* YPt3P (space group No. 107): DFT-r2SCAN volume 17 Å³/atom
* TaPd2Cu (space group I4/mmm): r2SCAN+SOC volume 15 Å³/atom
* Au3O2 (space group No. 166): DFT-r2SCAN volume 17 Å³/atom
* Ru3Co2Ni (space group No. 156): MACE-MPA-0 (machine-learned potential) volume 13 Å³/atom
* Al5NAs4 (space group Cm): DFT-HSE06 volume 20 Å³/atom
* Fe4Co6NiPd5 (space group No. 2): DFT-PBEsol volume 12 Å³/atom
* K2SrZn2SeS3 (space group No. 8): DFT-HSE06 volume 27 Å³/atom
* TiAuZnAl (space group No. 10): r2SCAN+D3(BJ)-ATM volume 15 Å³/atom